Simulation summary

At the r2SCAN level, Ru_i in amorphous TeO2 (total cell charge -1, mean over cells of the lowest-energy site) (remark: a learned potential made the glass) shows a Bader charge on the Ru atom of 1.14 e and a N↑ − N↓ of 1 μB.

At the r2SCAN level, Ru interstitial migration in W2N [I41/amd] shows a Bader charge of Ru in the lowest-energy configuration of -0.82 e, a magnetic moment of Ru in the lowest-energy state of 0 μB, a relaxation volume in the lowest-energy state of 21.9 Å³, a shortest Ru-W distance in the lowest-energy state of 2.30 angstrom and a shortest Ru-N distance in the lowest-energy state of 2.58 angstrom.

According to r²SCAN on r²SCAN+rVV10 geometries, a surface Ru atom (bonded to 9 Ru, and to N of the adsorbate; 0.2 Å above the adsorbate-free surface's top heavy atom) beside intact adsorbed Hf(NEt2)4 on bare Ru(0001) (coverage 0.63 per nm²) has a Bader atomic charge q(Ru) in the electronic ground state of 0.02 e and a final-state Bader charge of Ru, including the core-hole charge of -0.24 e.

At the r2SCAN level, Ru_i in amorphous Y2O3 (q = +2, cell-to-cell mean) (remark: a learned potential made the glass) shows a Bader charge of Ru at the transition state of migration of 0.90 e, a net spin moment at the migration saddle point of 2 μB, a closest-atom distance from Ru in the transition-state configuration for migration of 1.94 angstrom and a strain energy of the glass at the transition state of migration of 2.66 eV.